Computed values

Within r2SCAN meta-GGA, monoclinic AgTiNbO5 in P21/m is found to have a magnetization M of 0.00 μB per atom. Within HSE06 hybrid DFT, monoclinic Be2B2O5 in P21 is found to have a magnetization M of 0.00 μB per atom. Within r2SCAN meta-GGA, monoclinic Sr2CuInO4 in P21/c is found to have a magnetization M of 0.00 μB per atom. Er2ZnSi3 in Fmmm was studied in r2SCAN meta-GGA (remark: 4f moments left out), where its magnetization M equals 0.00 μB per atom.